Calculated properties

A surface C atom (bonded to 3 H, and to N of the adsorbate; 0.8 Å above the adsorbate-free surface's top heavy atom) beside reacted NH3 (split into CH5N (with CH3 from the slab, with no bond to the surface) and H (on O)) on α-cristobalite SiO2(101) with 4.9 OCH3 per nm² (coverage 0.61 per nm²) was studied in r²SCAN+rVV10 (remark: other products may be lower), where its min. C-H bond distance equals 1.09 Å, its longest C–H bond equals 1.10 Å and its substrate–adsorbate bond distance d(C–N) equals 1.47 Å.